- LaYTa2O8 in #5, +1.5% biaxial strain in (001), no Poisson relaxation: SevenNet-0 (machine-learned potential) strain energy 5.047 meV/atom, mean in-plane stress (negative in compression) 3.855 GPa
- W3Ru in #10, sheared by +2.4% between the [010] and [100] axes: PET-OMat-S (machine-learned potential) strain energy 3.061 meV/atom, stress in shear 2.592 GPa